Computed values

r2SCAN with the gap of HSE06, with independent particles run on SrBi2O4 (C2/m) finished: film k at 193 nm = 0.97, Re(ñ) of the film at 193 nm = 2.10
r2SCAN with the gap of HSE06, with independent particles run on BiScCl6 (R3) finished: film k at 193 nm = 1.17, Re(ñ) of the film at 193 nm = 2.18
r2SCAN with the gap of HSE06, with independent particles run on orthorhombic NaTaO3 (Pnma) finished: film k at 193 nm = 1.09, Re(ñ) of the film at 193 nm = 2.42
r2SCAN with the gap of HSE06, with independent particles run on Y2Pd2O5 (P4_2/m) finished: film k at 193 nm = 1.03, Re(ñ) of the film at 193 nm = 2.32
r2SCAN with the gap of HSE06, with independent particles run on CsCaInS3 (C2/c) finished: film k at 193 nm = 1.40, Re(ñ) of the film at 193 nm = 2.30
r2SCAN with the gap of HSE06, with independent particles run on Cu2VTe2 (I-42d) finished: film k at 193 nm = 2.02, Re(ñ) of the film at 193 nm = 2.39
r2SCAN+rVV10 with the gap of HSE06, with independent particles run on SbSF (P2_1/c) finished: film k at 193 nm = 2.20, Re(ñ) of the film at 193 nm = 2.23
r2SCAN+rVV10 with the gap of HSE06, with independent particles run on SbOF (P21/c) finished: film k at 193 nm = 0.75, Re(ñ) of the film at 193 nm = 2.30
r2SCAN, with independent particles run on Sc2WC3 (C2/m) finished: film k at 193 nm = 2.04, Re(ñ) of the film at 193 nm = 1.98, layer thickness d (OD = 3, λ = 193 nm) = 52 nm
r2SCAN+rVV10 with the gap of HSE06, with independent particles run on CsBiO2 (C2/c) finished: film k at 193 nm = 1.05, Re(ñ) of the film at 193 nm = 2.09
r2SCAN, with independent particles run on Sc2HfPt3 (Cmcm) finished: film k at 193 nm = 2.26, Re(ñ) of the film at 193 nm = 1.54, layer thickness d (OD = 3, λ = 193 nm) = 48 nm
r2SCAN, with independent particles run on Ta2W2FeB4 (C2/m) finished: film k at 193 nm = 2.31, Re(ñ) of the film at 193 nm = 2.21, layer thickness d (OD = 3, λ = 193 nm) = 45 nm
r2SCAN, with independent particles run on La7Mg2N8 (P6_3/mmc) finished: film k at 193 nm = 1.34, Re(ñ) of the film at 193 nm = 2.28
r2SCAN, with independent particles run on Bi5Se8 (F-43m) finished: film k at 193 nm = 1.77, Re(ñ) of the film at 193 nm = 0.88, layer thickness d (OD = 3, λ = 193 nm) = 65 nm
r2SCAN with the gap of HSE06, with independent particles run on zincblende MnSe finished: film k at 193 nm = 1.02, Re(ñ) of the film at 193 nm = 2.04
r2SCAN, with independent particles run on Nb8Re2O7 (P4/mmm) finished: film k at 193 nm = 2.16, Re(ñ) of the film at 193 nm = 1.57, layer thickness d (OD = 3, λ = 193 nm) = 50 nm
r2SCAN+rVV10 with the gap of HSE06, with independent particles run on Li2ScZrSb8O15N (C2) finished: film k at 193 nm = 1.18, Re(ñ) of the film at 193 nm = 2.18
r2SCAN with the gap of HSE06, with independent particles run on GaSnNbO6 (Pna2_1) finished: film k at 193 nm = 1.09, Re(ñ) of the film at 193 nm = 2.48
r2SCAN, with independent particles run on BaIrAl4Si2 (P4/mmm) finished: film k at 193 nm = 2.19, Re(ñ) of the film at 193 nm = 1.24, layer thickness d (OD = 3, λ = 193 nm) = 51 nm
r2SCAN+rVV10 with the gap of HSE06, with independent particles run on ZnSbAsO4 (Pbam) finished: film k at 193 nm = 0.97, Re(ñ) of the film at 193 nm = 2.16
r2SCAN+rVV10, with independent particles run on BiInS2 (P63/mmc) finished: film k at 193 nm = 1.67, Re(ñ) of the film at 193 nm = 1.85
r2SCAN with the gap of HSE06, with independent particles run on CaSb2O4 (P4_2/mbc) finished: film k at 193 nm = 0.82, Re(ñ) of the film at 193 nm = 1.97
r2SCAN+U with the gap of HSE06, with independent particles run on CuCrO4 (Cmcm) finished: film k at 193 nm = 1.37, Re(ñ) of the film at 193 nm = 2.18
r2SCAN, with independent particles run on YI2 (I4/mmm) finished: film k at 193 nm = 1.62, Re(ñ) of the film at 193 nm = 2.10